Simulation summary

Compound	Symmetry	System	Theory	Remark	Residual resistivity in the dilute limit (averaged over directions) [μΩ cm per at.%]
Ti5Si3	P63/mcm	interstitial C next to a vacancy of Ti, vacancy on the 6g Ti site	RPBE + defect scattering theory	not checked against measurements; only the initial slope, as a whole at.% may add far less; probably only metastable against splitting into two defects	101
Al₂Ti intermetallic	Cmmm	vacancy-O pair (Va_Al–Oᵢ), vacancy on the 2d Al site, with the a axis shorter than b	PBEsol + defect scattering theory	not checked against measurements	37.4